Calculated properties

compound, space group, case, measured, theory, remark, result
Ru4MoHf5, "P4/mmm, tetragonal", -, -, BEEF-vdW, doubtful: it includes the strain energy of another functional's geometry, formation enthalpy -0.66 eV per atom
AlNb4C3 MAX phase, -, -, -, TM, -, electronic DOS in a window of about ±0.4 eV centered on the Fermi energy 0.315 states/eV per atom
Pt2VMoSe8, "P2, monoclinic", -, -, rVV10, -, electronic DOS in a window of about ±0.4 eV centered on the Fermi energy 0.408 states/eV per atom; DOS spin polarization near E_F -12.05 %; largest local spin magnetic moment μ_spin 0.951 μB
AlBiS2, R-3m, -, -, HSE06, -, computed E_gap 0.00 eV
cubic barium difluoride, "Fm-3m, cubic", "(110) slab, film thickness 8.7 Å", -, r²SCAN+rVV10, -, ionization energy 6.81 eV
GaTlK2F6, "R-3, rhombohedral", "Se_F defect, 1 out of 18", -, r²SCAN+rVV10, -, substitution energy 4.89 eV
RhLaAsO, "P4/nmm, tetragonal", "Si_As defect, 1 out of 8", -, PBEsol, -, substitution energy -0.27 eV
Ga3Fe5, "Cmmm, orthorhombic", "Ru_Fe defect (site 1 of 3), 5% Ru substitution", -, r2SCAN, -, unit-cell parameter a 7.594 Å; length of lattice vector b 7.715 Å; unit cell dimension c 3.499 Å; average nearest-neighbor distance at the 12-coordinate dopant site 2.636 Å; relative change in volume per atom 1.056 %
Al4Ag3Ni5Ti4, "P-43m, cubic", -, -, EAM (force field), -, "highest Γ-point phonon frequency of the simulation cell 274.9 cm-1; energy of mixing ΔE_mix (reference states: TiAg2Al and TiNi2Al, both in space group Fm-3m) 52.66 meV atom⁻¹"
Al3CuNiPdZrHf2, "Pm, monoclinic", -, -, PBEsol, -, formation enthalpy -0.61 eV per atom
SnAuCd, "F-43m, cubic", -, -, LDA, -, electronic DOS in a window of about ±0.4 eV centered on the Fermi energy 0.337 states/eV per atom
Pt7Ir, "Fm-3m, cubic", "v_Ir (q = 0) defect, 32-atom supercell", -, r2SCAN, -, average nearest-neighbor outward relaxation at the defect site -0.025 Å; largest host-atom relaxation distance 0.025 Å
Pt3PdFe12, "Im-3m, cubic", -, -, EAM (force field), -, "isotropic shear modulus μ (Hill approximation) 39.95 GPa; E_VRH 110.2 GPa; highest Γ-point phonon frequency of the simulation cell 260.2 cm-1; energy of mixing ΔE_mix (reference states: Fe3Pt and Fe3Pd, both in space group Pm-3m) 7.760 meV atom⁻¹; Poisson's ratio (Hill) 0.379"
GaAl3N3P, Cm, "Si substituting for Ga, 1 in 4", -, PBEsol, -, electronic DOS in a window of about ±0.4 eV centered on the Fermi energy 0.091 states/eV per atom
Hg2SnCs2Te4, "C2/m, monoclinic", "(010) slab, film thickness 7.0 Å", -, WC, -, electron affinity (EA) 2.68 eV
Y3CBi, "P63/mmc, hexagonal", "(10-10) slab, film thickness 17.5 Å", -, HSEsol, -, electronic DOS in a window of about ±0.2 eV centered on the Fermi energy 0.723 states/eV per atom
In3AlSb4, Pm, "neutral In-on-Al antisite, 32-atom cell", -, GW (G0W0@r²SCAN), -, computed largest gap near E_F 0.594 eV; computed energy separation between the highest filled and lowest empty states 0.594 eV
Al5Cu2, "I4/mmm, tetragonal", "(101) slab, film thickness 8.3 Å", -, HSEsol, doubtful, electronic DOS in a window of about ±0.2 eV centered on the Fermi energy 0.317 states/eV per atom
AuPtMg2Ba, "I4mm, tetragonal", "(100) slab, film thickness 4.4 Å", -, r2SCAN, -, average nearest-neighbour interatomic distance 2.710 Å; height difference between the highest and lowest nuclei in the film 2.862 Å; shortest interatomic distance 2.572 Å
LaPd4Sn2, P42/mnm, "(001) surface, 8.5 Å film", -, HSE06, -, computed E_gap 0.00 eV
GaLaOSe2, "Pca21, orthorhombic", "Li_i (q = 0) defect, 40-atom supercell, elemental reference states", -, HSE06, doubtful: it includes the strain energy of another functional's geometry, formation energy E_f -0.10 eV
Au6AgIn3, P21/m, "(100) surface, 8.2 Å film", -, PBEsol, -, surface energy per unit area 0.73 J m-2
YCuAl2, C2/m, "Ta substituting for Y (20-fold site), 1 in 9", -, rev-vdW-DF2, -, electronic DOS in a window of about ±0.4 eV centered on the Fermi energy 0.506 states/eV per atom
Zr6C2NSe3, "C2/m, monoclinic", "P_Se defect (site 1 of 2), 1 out of 9", -, PBEsol, -, electronic DOS in a window of about ±0.4 eV centered on the Fermi energy 0.377 states/eV per atom
cadmium diarsenide, "I4122, tetragonal", "Bi_As defect, 25% Bi substitution", -, AM05, -, computed energy separation between the highest filled and lowest empty states 0.175 eV
Zr3Ta5C8, C2/m, "neutral C vacancy (site 1 of 4), 48-atom cell", -, HSE06, -, electronic DOS in a window of about ±0.4 eV centered on the Fermi energy 0.214 states/eV per atom
Ni4AlGe, Pmc21, -, -, PBEsol, -, electronic DOS in a window of about ±0.4 eV centered on the Fermi energy 0.529 states/eV per atom
Ti4EuBa3O10, "I4/mmm, tetragonal", -, -, HSE06, -, electronic DOS in a window of about ±0.4 eV centered on the Fermi energy 0.184 states/eV per atom; DOS spin polarization near E_F 43.45 %; largest local spin magnetic moment μ_spin 6.905 μB
ZrAg3KSe4, "P-43m, cubic", -, -, G0W0+BSE, -, refractive index n at 589 nm with electron-hole interaction 2.504
tricalcium dinitride, "C2/m, monoclinic", -, "Ca3N2 (α, anti-bixbyite, Ia-3): band gap = 1.55 eV", r2SCAN, -, computed E_gap 1.92 eV
TlSe-type GaInTe2, -, -, -, B3PW91, -, volume 31.3 Å^3/atom
elemental silicon, "P21/m, monoclinic", "(110) slab, 9.7-Å-thick slab passivated with hydrogen", -, TASK, -, electron affinity (EA) 3.25 eV